Computed values

Ba4CuNiF12 (C2/m) by r2SCAN => ΔEf -3.48 eV atom⁻¹
Li2WF6 (P-31m), P-31m order with 33% unlike pairs by OFR2 (remark: doubtful: it includes the strain energy of another functional's geometry) => ΔEf -2.05 eV atom⁻¹
Ir2Pt7 (P-31m) by r2SCAN => ΔEf 0.06 eV atom⁻¹
cubic perovskite TlNiF3 by HSE06 (remark: not the ground state) => ΔEf -2.19 eV atom⁻¹
SrBaAs (I4/mmm) by optB88-vdW (remark: doubtful: it includes the strain energy of another functional's geometry) => ΔEf -0.94 eV atom⁻¹
Lu2Co3NiSi4 (Ibam), Ibam order with 50% unlike pairs by HSE06 (remark: doubtful: it includes the strain energy of another functional's geometry) => ΔEf -0.69 eV atom⁻¹
TiTa2W6 (P-31m) by mBEEF (remark: doubtful: it includes the strain energy of another functional's geometry) => ΔEf -0.07 eV atom⁻¹
W4Cr3 (R-3m) by SevenNet-0 (machine-learned potential) => ΔEf -0.04 eV atom⁻¹
LiHSe (lithium hydroselenide) (Pmc21) by r2SCAN => ΔEf -0.74 eV atom⁻¹
Ca6As3P (Cm) by PET-OMAD-S (machine-learned potential) => ΔEf -1.15 eV atom⁻¹
TaCr2Co5 (Cmmm) by r2SCAN => ΔEf 0.29 eV atom⁻¹
TiZrCN (P4mm) by HSE06 (remark: doubtful: it includes the strain energy of another functional's geometry) => ΔEf -1.42 eV atom⁻¹
Y2Hf2Ir3 (R-3m) by HSE06 (remark: doubtful: it includes the strain energy of another functional's geometry) => ΔEf -1.08 eV atom⁻¹
PtAu5 (C2/m) by optPBE-vdW => ΔEf 0.01 eV atom⁻¹
ZrFe2Sb (P63/mmc) by r2SCAN (remark: not the ground state) => ΔEf -0.14 eV atom⁻¹
Gd3Co6Ga2 (Im-3m) by PBE+U => ΔEf -0.28 eV atom⁻¹